| Compound | Symmetry | System | Method | Remark | Result |
|---|---|---|---|---|---|
| Sr4In2PN | Amm2 | - | r²SCAN | doubtful: the average over energy may be far from the value at the Fermi level itself, and can even change the other way | density of states within about 0.2 eV of the Fermi energy 0.460 states/eV per atom |
| tantalum vanadium carbide (Ta2VC3) | I4/mmm, no. 139 | -0.75% equibiaxial strain in (001) | revTPSS | - | density of states within about 0.2 eV of the Fermi energy 0.376 states/eV per atom; strain energy per atom 3.550 meV/atom; mean in-plane stress (negative in compression) -6.644 GPa |
| nickel aluminum arsenide (Ni2AlAs) | Pmc21, no. 26 | - | PBE | - | density of states within about 0.2 eV of the Fermi energy 0.347 states/eV per atom |
| tin zirconium telluride (SnZrTe4) | - | sheet | PBE | - | density of states within about 0.2 eV of the Fermi energy 0.345 states/eV per atom |
| hcp lanthanum metal | - | +3% equibiaxial strain in (0001) | PBE | doubtful | density of states within about 0.2 eV of the Fermi energy 2.105 states/eV per atom; strain energy per atom 9.944 meV/atom |
| platinum palladium silicide (Pt3PdSi4) | Pm, no. 6 | [100] axis strained uniaxially by +0.75% | PBEsol | - | density of states within about 0.2 eV of the Fermi energy 0.237 states/eV per atom; strain energy per atom 0.436 meV/atom; uniaxial stress (+ tensile, − compressive) 1.281 GPa |
| Sn2GePb | Pmm2 | +3.6% shear strain between [010] and [001] | PBE | - | density of states within about 0.2 eV of the Fermi energy 0.134 states/eV per atom |
| AlIn4N3Sb2 | R3m, no. 160 | - | LAK | doubtful | density of states within about 0.2 eV of the Fermi energy 0.197 states/eV per atom |